Computed values

Within ωB97M-V/SMD//B3LYP-D4, Si–H bond breaking by F⁻ attack on Si(GeH3)2F-H in water (cluster model for SiGe) (1 M etchant, 3 more waters treated explicitly, associative channel) (remark: this method missed its lab check) is found to have a gas-phase electronic contribution to the activation free energy at 25 °C of -22.7 kJ mol⁻¹, a continuum solvation component of the Gibbs free energy barrier at 25 °C of 65.5 kJ mol⁻¹, a ZPE contribution to ΔG‡ at 25 °C of -1.7 kJ mol⁻¹, a thermal correction to ΔH‡ at 25 °C (ZPE not included) of -2.1 kJ mol⁻¹ and an entropic barrier −TΔS‡ at 25 °C of 58.5 kJ mol⁻¹. the gas-phase reaction BHI2 → BI + HI was studied in r²SCAN+rVV10//PBE0-D3(BJ) (remark: not checked against measurements), where its ΔHr(T = 298 K) equals 355.5 kJ mol⁻¹. the gas-phase dissociation MoCp2Cl2⁻ (in loosely held pieces) → MoCpCl2 + Cp⁻ was studied in ωB97M-V//ωB97X-D3(BJ) (remark: not checked against measurements), where its ΔE_diss(0 K) equals 2.49 eV. CH2CO(a) → CH2C(a) + O(a) on the Pt(111) facet was studied in rev-vdW-DF2 (remark: not checked against measurements), where its reaction energy E_rxn, non-interacting separate adsorbates equals 0.66 eV. Within rev-vdW-DF2, the reaction Ru(PhEt)(chd)* + O* → Ru(chd)* + cyclo[C(CH2CH3)(O)CHCHCHCHCH]* on Ru(0001) precovered with 7.5 O per nm² (1.59 nm² cell, PhEt: ethylbenzene, chd: 1,3-cyclohexadiene) (remark: this method missed its lab check on clean surfaces' barriers; the clean surface's value is doubtful; only an estimate, as no saddle converged; the clean surface's cell may differ in width; it binds differently on the clean surface) is found to have a change in transition-state energy from the clean surface, with both energies relative to the gas of 1.06 eV. Within DFT-r2SCAN, an O atom (bonded to 1 In, 1 Ga and 1 Zn; 3.30 Å from the defect) at an O vacancy holding two H (charge +2; as one H on metal and a hydroxyl; the missing O was bonded to 2 In and 1 Ga; nearest metals Ga at 1.8 Å, In at 2.1 Å, In at 3.0 Å, Ga at 3.7 Å and Ga at 3.7 Å) in glassy InGaZnO4 (remark: not checked against measurements; a learned potential made the glass; without the cell's charged background, about 0.2 eV higher per unit of positive charge; with the core hole its sign may differ) is found to have a ΔEB(O 1s, initial state) with respect to the pristine-film O average of -0.53 eV and a defect-induced initial-state shift in the O 1s binding energy of the same atom of 0.01 eV. Within binary-encounter-Bethe (BEB) theory on Hartree-Fock orbitals with an ωB97M-V threshold, gaseous TaHF2 (name: difluorohydridotantalum) (remark: not checked against measurements; Hartree-Fock's electronic state may differ from DFT's; a ground state's spin is unsure) is found to have a total electron impact ionisation cross-section at 70 eV of 6.58 Å², a total electron impact ionisation cross-section at 100 eV of 6.67 Å², a total electron impact ionisation cross-section at 200 eV of 5.71 Å², a total electron impact ionisation cross-section at 500 eV of 3.60 Å² and a total electron impact ionisation cross-section at 1000 eV of 2.25 Å². An O atom (bonded to Mo, and to Si of the surface) of intact adsorbed MoOCl4 on bare (010) surface of NiSi (space group Pnma, b < a and b < c) (adsorbed at an areal density of 0.89/nm²) was studied in r²SCAN ΔSCF on r²SCAN+rVV10 geometries (remark: its lab check passed, but had no case like this; the thin slab distorts; the surface is metastable, as it has a lower form; at best metastable, as a reacted form is lower), where its Fermi-referenced O 1s XPS binding energy calibrated to a single measured peak equals 530.57 eV. HfI4 adsorbed on a full inhibitor layer of trimethoxy(propyl)silane (bound by Si(nPr)(OMe)3 + H* → SiC5H13O2* + CH4O; 2.5 per nm²) on amorphous HfO2 with 6.7 OH per nm² (1.19 nm² cell, gas at 10 Pa) was studied in transition-state theory on ωB97M-V//r²SCAN+rVV10 (remark: not checked against measurements; one patch of a glass that a learned potential made; with estimated vibrations), where its log10 of the fractional coverage of physisorbed or chemisorbed intact molecules in equilibrium with the gas at 250 °C, not counting reactions equals -8.6. Within r²SCAN+rVV10, the reaction Mo(cht)(CO)3 → Mo(cht)(CO)2* + CO* (Mo(cht)(CO)3 = tricarbonyl(cycloheptatriene)molybdenum) on pristine W(110) (surface cell area 1.13 nm²) (remark: this method missed its lab check on barriers) is found to have a transition-state energy referenced to the reactants at infinite separation of -6.07 eV. Within DFT (LDA), a parallel bilayer of MoSi2N4 sliding from AbBcBbA BcCaCcB to AbBcBbA CaAbAaC stacking (sites lettered from the bottom, anions in capitals) (remark: not checked against measurements) is found to have an in-plane lattice constant held at the single-layer value of 2.878 Å, a change in the potential step ΔV = V(vacuum above) − V(vacuum below) of -271.2 mV, a half the magnitude of the change in 2D out-of-plane polarization on switching of 1.201 pC/m, an interlayer sliding barrier of 9.74 meV per unit cell, a sliding barrier per area ΔE/A of 1.357 meV/Å^2 and an ideal interlayer shear strength of 412 MPa. Within RPBE, interstitial C at the coincidence interface of C54 TiSi2(001) with Ru(0001) (one solute atom per 0.79 nm², matched at 1:3 surface cells, rotated by 29.9°, Ru strained by 2% and 1.4%, with a the shortest axis and c the longest) (remark: the same calculation in r2SCAN missed its lab check; an idealized interface, with no sites tried inside the Ru; the conductor would break within itself first) is found to have a ΔW_sep per solute atom (Rice-Wang), solute on the Ru fracture surface, negative for embrittlement of -1.44 eV.